Calculated properties

Within LDA, barium calcium hafnium oxide (BaCaHf2O6) (Pm) is found to have a ΔH_f of -3.73 eV atom⁻¹.
Within GGA-PBE, Mg4ZrN4 (P-43m) is found to have a theoretical bandgap of 2.44 eV.
Within EAM (force field), intermetallic WMo (Cmmm) (biaxially strained by -1.2% in the (001) plane) (remark: without LO-TO splitting) is found to have a highest optical phonon frequency at Γ of 267 1/cm.
rock salt zinc oxide (Fm-3m) (rock-salt (B1) input geometry) was studied in GGA-PBE, where its total-energy difference E − E_P42/mmc equals -164.5 meV atom⁻¹.
Within GGA-PBEsol, La4CuAlO8 (C2/m) (-1.2% biaxial strain in the (010) plane) is found to have a cell volume per atom of 13.2 Å3/atom.
Within LDA, yttrium scandium aluminum nitride (YScAlN3) (Imm2) is found to have a cell volume per atom of 11.2 Å3/atom.
B1 magnesium oxide (biaxially strained by +4.5% in the (111) plane) was studied in LAK, where its strain-induced change in total energy equals 43.59 meV atom⁻¹ and its average in-plane stress (σ_xx + σ_yy)/2 (tensile > 0) equals 16.15 GPa.
Within GGA-PBEsol, sodium bismuth selenide (NaBiSe2) (R3m) (constrained to the CuBiSe2 lattice) is found to have a theoretical minimum vertical band gap of 1.282 eV.